Simulation summary

Q: What does r2SCAN give for Ta4NiIr in I422?
A: The number of electrons in occupied 5d states per Ta atom is 4.0, the tantalum 5d band centre (filled states only, Fermi level at zero) is -2.29 eV, the number of electrons in occupied 3d states per Ni atom is 8.7, the nickel 3d band centre (filled states only, Fermi level at zero) is -2.62 eV, the number of electrons in occupied 5d states per Ir atom is 7.8 and the iridium 5d band centre (filled states only, Fermi level at zero) is -4.17 eV.

Q: What does r²SCAN+rVV10 give for Ac3N3Br in R-3?
A: The E_form is -1.46 eV atom⁻¹.

Q: What does r²SCAN+rVV10 give for Ba13Sn8Si6As22 in I-42m?
A: The electron effective mass m* is 0.85 m0.

Q: What does r2SCAN give for La2PdAg2 in Amm2?
A: The number of electrons in occupied 4d states per Ag atom is 9.7 and the silver 4d band centre (filled states only, Fermi level at zero) is -5.14 eV.

Q: What does r²SCAN+U give for Li2NiSnO4 in I-4m2?
A: The volume per atom is 9.5 Å³ per atom.

Q: What does r2SCAN give for Y3Au4Ga2 in C2/m?
A: The unscreened plasma energy of the conduction electrons is 4.25 eV, the unscreened plasma energy (minimum over polarisation directions) is 3.57 eV, the position of the lowest plasmon resonance is 12.89 eV, the −ε′/ε″ (633 nm) is 0.46, the solar absorptance of an opaque sample is 40 % and the visible transmittance T_vis at a film thickness of 10 nm is 36 %.

Task: estimate the r2SCAN result for Ta2VMn3 in P4/mmm.
Answer: ρλ product along the least favorable axis 18.5 ×10⁻¹⁶ Ω m²

Q: What does r2SCAN give for HfTa5 in Cmmm?
A: The K_0 is 178 GPa.